{"formula": "NH2/Ti5Si3(0001), Si/Ti-terminated surface", "case": "in-plane cell area 1.44 nm²", "xc": "optB88-vdW//rev-vdW-DF2", "remark": "not checked against measurements; the surface itself rearranges; at best metastable in rev-vdW-DF2; the program warned about an electronic state", "mean energy of formation per adsorbate from NH3(g) and H2(g) at 13.9 per nm² [eV]": -0.35}
{"formula": "an adlayer of Al(CH3) on Al-terminated Ni2Al3(10-11)", "case": "1.21 nm² cell", "xc": "optB88-vdW//rev-vdW-DF2", "remark": "not checked against measurements; at best metastable in rev-vdW-DF2; a forced packing, past saturation", "mean formation energy per adsorbate at 11.6 per nm², against Al(s), CH4(g) and H2(g) [eV]": 0.64}
{"formula": "SiF adlayer on the Ir(100) surface", "case": "in-plane cell area 1.19 nm²", "xc": "r2SCAN+rVV10//rev-vdW-DF2", "remark": "lies above a mixture of thinner and denser layers in rev-vdW-DF2", "mean formation energy per adsorbate at 2.5 per nm², referenced to HF(g), SiH4(g) and H2(g) [eV]": -4.60}
{"formula": "an adlayer of atomic N on Al/Cu-terminated η2-CuAl(001) (axes b < c < a)", "case": "1.23 nm² cell", "xc": "RPBE//rev-vdW-DF2", "remark": "not checked against measurements", "average formation energy per adsorbate with respect to N2 gas, 0.8 adsorbates/nm² [eV]": -0.03}
{"formula": "adlayer of atomic Si on Al/Cu-terminated θ-CuAl2(101)", "case": "in-plane cell area 1.41 nm²", "xc": "optB88-vdW//rev-vdW-DF2", "remark": "not checked against measurements", "mean energy of formation per adsorbate from SiH4(g) and H2(g) at 0.7 per nm² [eV]": 0.11, "mean energy of formation per adsorbate from SiH4(g) and H2(g) at 4.3 per nm² [eV]": -0.21}
{"formula": "adlayer of OH on the Al-terminated (110) surface of D0₂₃-type ZrAl3", "case": "in-plane cell area 1.47 nm²", "xc": "rev-vdW-DF2", "remark": "not checked against measurements; the surface itself rearranges", "mean energy of formation per adsorbate from H2O(g) and H2(g) at 10.2 per nm² [eV]": -1.50, "mean energy of formation per adsorbate from H2O(g) and H2(g) at 12.2 per nm² [eV]": -1.48, "mean energy of formation per adsorbate from H2O(g) and H2(g) at 14.3 per nm² [eV]": -1.47, "mean energy of formation per adsorbate from H2O(g) and H2(g) at 16.3 per nm² [eV]": -1.45}
{"formula": "adlayer of NiCp on Ni/Si-terminated NiSi(010) (axes b < a < c)", "case": "in-plane cell area 1.73 nm²", "xc": "rev-vdW-DF2", "remark": "not checked against measurements; a forced packing, past saturation", "mean formation energy per adsorbate at 4.6 per nm², against Ni(s), CH4(g) and H2(g) [eV]": 5.30, "mean formation energy per adsorbate at 5.2 per nm², against Ni(s), CH4(g) and H2(g) [eV]": 5.80}